Calculated properties

r2SCAN gives an O atom (bonded to 3 Ga; 3.37 Å from the defect) at an O vacancy holding two H (charge +2; as one H on metal and a hydroxyl; the missing O was bonded to 1 In and 3 Ga; nearest metals Ga at 1.9 Å, Ga at 2.2 Å, Ga at 2.3 Å, In at 2.5 Å and Ga at 3.6 Å) in amorphous In-Ga oxide (In:Ga = 1:5) (remark: not checked against measurements; a learned potential made the glass; without the cell's charged background, about 0.2 eV higher per unit of positive charge; with the core hole its sign may differ) an initial-state contribution to the O 1s binding energy shift from the average over O atoms in the defect-free film of 0.36 eV and an initial-state contribution to the O 1s binding energy shift, referenced to the same atom with no defect present of 0.00 eV.
PBEsol ΔSCF on r²SCAN geometries gives a substitutional N atom next to interstitial C (N_{Si}–C_{i}) in c-silicon (charge -1, atom: Si with 1 N at 1.76 Å, 1 C at 1.94 Å and 2 Si at 2.38 to 2.65 Å, 1.8 Å from the defect) (remark: such values missed their lab check; one k-point can split like atoms by about 0.3 eV; the frozen core may make Si's shifts 10 to 20% too large) a Si 2p core-electron binding energy shift (ΔCEBE) relative to the pristine lattice of -0.10 eV.
PBEsol predicts that an isolated Ru adatom on Ta(110) whose top layer contains Ir at a fraction of 1/4 (remark: not checked against measurements; the added element's arrangement is assumed) has a ΔE_hop, easy direction of 0.911 eV and an exchange diffusion barrier with a surface atom of 0.833 eV.
RPBE ΔSCF on r²SCAN+rVV10 geometries gives a surface Ru atom (bonded to 6 Al and 4 Ru, and to N of the adsorbate; 0.1 Å above the adsorbate-free surface's top heavy atom) beside reacted Sn(NMe2)4 (split into C6H18N3Sn (on Al and Ru) and C2H6N (on Al and Ru)) on bare RuAl(110) (coverage 1.00 per nm²) (remark: its lab check passed, but had no case like this; its calibration, in a metal, may not carry over; other products may be lower) a Ru 3d5/2 BE (vs. EF, one-point calibration to experiment) of 278.75 eV.
RPBE//rev-vdW-DF2 predicts that the reaction Ir(acac)* → Ir* + acac* on Si-terminated IrSi(011) (axes b < a < c) (acac: acetylacetonate) (remark: the barrier may be too low, as DFT didn't follow the whole path) has a transition-state energy relative to the adsorbed reactant of 0.76 eV.
LAK on r²SCAN geometries gives a Zn atom (bonded to 4 O at 1.94 to 2.10 Å) in amorphous In-Ga-Zn-O (In:Ga:Zn = 2:2:1) (defect-free, quenched sample 1) (remark: such values missed their lab check; a learned potential made the glass; the sign means little, as η is near 1) a QCC C_Q for Zn-67 of -12.0 MHz.
HSE06-D3(BJ)//r²SCAN+rVV10 predicts that the etch step (*C)3SiH + HF(g) → (*C)2SiHF + *CH (HF breaking the Si-C back bond) on H-covered 4H-SiC(0001) with one adatom bound to each topmost Si (0.98 nm² cell) (remark: not checked against measurements; on the hexagonally stacked one of this polytype's two terraces) has an energy change on adsorption of the intact reactant (negative if bound) of -0.11 eV and a reaction energy from separated reactants to product of 0.61 eV.
ωB97M-V/SMD//B3LYP-D4 predicts that the Al–N bond-breaking reaction of the AlN model cluster Al(OH)2(H2O)-NHAl(OH)2(H2O) with AcOH in water (3 further explicit waters, etchant at 1 mol/L, a path on which the metal first binds the new group) (remark: this method missed its lab check; the change with temperature is unreliable; the metal has fewer neighbors than in many solids, so may react far more easily than its film; the metal may hold too few waters; ωB97M-V's barriers on metals are below measured ones; forms with a further bridge, which can be much lower, were left out) has an activation free energy at 80 °C (largest rise from the reactants or any earlier minimum) of 51.9 kJ mol⁻¹ and a log10 of the Eyring rate constant per bond (s⁻¹) at 80 °C and 1 M etchant of 5.2.
rev-vdW-DF2 gives Pt2B (space group P63/mmc) (remark: not checked against measurements) a ΔfH at T = 298 K within the harmonic approximation of -0.180 eV/atom.
r²SCAN+rVV10//rev-vdW-DF2 predicts that the decomposition of surface-bound C2H4 to surface-bound CH2CH and H on Ir(111) with 3.9 coadsorbed CH3C per nm² (1.03 nm² cell) (remark: not checked against measurements) has a reaction energy at infinite separation of the adsorbed species of -0.20 eV.
RPBE//rev-vdW-DF2 predicts that CH2CHCHN(CH2)CH2 adsorbed on Si-terminated NiSi2(111) (remark: the same calculation in rev-vdW-DF2 missed its lab check) has a formation energy referenced to gas-phase CH4, NH3 and H2 of 6.97 eV.
PBEsol + transition-state theory with r²SCAN vibrations predicts that the Al adatom on Al-terminated L12 Al3Lu(110) (ideal cut, lowest-energy termination) (remark: the same calculation in r2SCAN missed its lab check on pure metals' adatoms; this ideal face wouldn't be stable in equilibrium) has a log10 D of the defect itself, not weighted by its concentration, in cm²/s at 300 °C along [001] of -9.7.
r²SCAN on HSE06 geometries gives Cl at the O position (Cl_{O}) in monoclinic zirconium dioxide (space group P21/c, #14) (charge +2, spin 1/2, on the O site with 3 Zr at a mean 2.09 Å, about C1 symmetry, nucleus: O with 3 Zr at 2.05 to 2.18 Å, 2.62 Å from the atom with the most spin) (remark: this charge is never the stable one) a ¹⁷O NQCC of -1.12 MHz and a site spin magnetisation (Voronoi-cell integration) of 0.077 electrons.
LAK on r²SCAN geometries gives a Zn atom (bonded to 4 O; 3.36 Å from the defect) at an O vacancy holding one H (charge +1; as H on metal; the missing O was bonded to 3 In; nearest metals In at 2.1 Å, In at 2.2 Å, In at 2.6 Å, Zn at 3.3 Å and Zn at 3.5 Å) in amorphous In-Ga-Zn-O (In:Ga:Zn = 3:1:2) (remark: such values missed their lab check; a learned potential made the glass) a QCC C_Q for Zn-67 of 25.4 MHz.
r²SCAN+rVV10 gives a surface Ru atom (bonded to H and 9 Ru, and to Ge of the adsorbate; 1.2 Å below the adsorbate-free surface's top heavy atom) beside reacted GeH4 (split into GeH3 (on Ru) and H (on Ru)) on 0.25 ML O(hcp)/Ru(0001)-(2×2) (coverage 0.99 per nm²) (remark: other products may be lower) a d(Ru–H) of 1.71 Å, a smallest bonded Ru–Ru distance of 2.60 Å, an upper end of the Ru–Ru bond-length range of 2.75 Å and a Ru–Ge(ads) bond length of 2.53 Å.
HSE06+rVV10 on r²SCAN+rVV10 geometries gives single Ir atom on freestanding monolayer 1H-MoSe2 with one Mo and its six coordinating Se atoms removed (remark: the same calculation in r2SCAN+rVV10 missed its lab check; includes a lasting relaxation of the sheet; the empty opening is metastable) a binding energy at the global-minimum site with respect to the free atom, positive if bound of 8.22 eV and a most favourable site energy, adatom on the perfect sheet taken as zero of -5.42 eV.
HSE06 predicts that a-In-Ga-Zn-O (In:Ga:Zn = 10:1:1) containing an O_i defect (at a site where it rests at charge 0 as a peroxide ion, with O bonded to Zn at 2.10 Å, In at 2.28 Å, and O bonded to In at 2.18 Å, In at 2.19 Å, In at 2.37 Å, Fermi level at the conduction band minimum, against ½O2) (remark: a learned potential made the glass; not checked against measurements, and a related check on crystals missed; one site in one model; includes a lasting rearrangement of the glass) has a formation energy of the defect in the -2 charge state of 0.15 eV.
LAK + Boltzmann transport with a constant mean free path predicts that YAg2 (space group I4/mmm) (r2SCAN structure) (remark: not checked against measurements) has a transverse orbital magnetoresistance ratio averaged over three axes for field times mean free path of 100 T nm of 0.57 %, a transverse orbital magnetoresistance ratio averaged over three axes for field times mean free path of 1000 T nm of 23 %, an orbital magnetoresistance with field parallel to current (average of three axes, B times mean free path = 100 T nm) of 0.28 % and an orbital magnetoresistance with field parallel to current (average of three axes, B times mean free path = 1000 T nm) of 13 %.
r2SCAN gives H_i in a-In-Sn-O (In:Sn = 9:1) (charge -1, with H bonded to In at 1.90 Å, In at 1.97 Å, and 2.52 Å from the nearest O) (remark: a learned potential made the glass; this method's wavenumbers just missed their lab check) a highest harmonic vibrational frequency of H of 1496 cm⁻¹ and a QB(H) of -0.47 e.
r2SCAN gives a freestanding 0.68-nm-thick (110)-oriented thin film of molybdenum disilicide (MoSi2) (space group I4/mmm, #139) (3 atomic layers, with 5.6 F atoms/nm² adsorbed in an ordered layer on the top face) (remark: not checked against measurements) a fluorine adsorption energy ΔE_ads per adatom (referenced to ½ F2, negative if favorable, without zero-point correction) of -3.71 eV.
r²SCAN+rVV10 gives XeF2 adsorbed on a clean amorphous InGaZnO4 surface (coverage 0.86 per nm², intact) (remark: not checked against measurements; one small patch, and a learned potential made the glass; at best metastable, as a reacted form is lower in r2SCAN+rVV10) an adsorption energy (negative if bound) of -1.09 eV.
rev-vdW-DF2 gives gaseous In2(dmae)2(Me)4 (from the crystal with space group Pccn, 4 formula units per primitive cell) a magnitude of the molecular dipole of 0.84 D, a mean In-O bond length of 2.228 Å, a mean In-C bond length of 2.176 Å and a mean In-N bond length of 2.609 Å.
LAK on r²SCAN geometries gives an In atom (neighbours O at 2.05, 2.11, 2.15, 2.19 and 2.20 Å; nearest metal Ga at 2.81 Å; 2.18 Å from the defect) at an O vacancy (charge +1; the missing O was bonded to 1 In and 2 Ga; nearest metals Ga at 1.7 Å, In at 2.2 Å, Ga at 2.7 Å, In at 3.4 Å and Ga at 3.4 Å) in amorphous In-Ga-Zn-O (In:Ga:Zn = 1:4:1) (remark: not checked against measurements; a learned potential made the glass; the isotropic part lacks core polarization; this form is never the stable one in HSE06) a ¹¹⁵In Fermi contact hyperfine coupling of 545 MHz, a ¹¹⁵In A-tensor principal value (smallest by absolute value) of 518 MHz, an intermediate-magnitude principal value of the ¹¹⁵In hyperfine tensor of 523 MHz and an A_max(¹¹⁵In) (hyperfine principal value of largest magnitude) of 595 MHz.
ωB97M-V/C-PCM//B3LYP-D4 gives the aqueous cleavage of the Hf-O bond of Hf(OH)3-OZr(OH)3 (a cluster model of doped or mixed HfO2) by water (3 further explicit waters, in pure water, hydrolysis) (remark: this method missed its lab check; the change with temperature is unreliable; the metal has fewer neighbors than in many solids, so may react far more easily than its film; the metal may hold too few waters; ωB97M-V's barriers on metals are below measured ones; forms with a further bridge, which can be much lower, were left out) a common logarithm of the transition-state theory (TST) rate per bond per second in pure water at 80 °C of 2.5 and a common logarithm of the transition-state theory (TST) rate per bond per second in pure water at 160 °C of 4.2.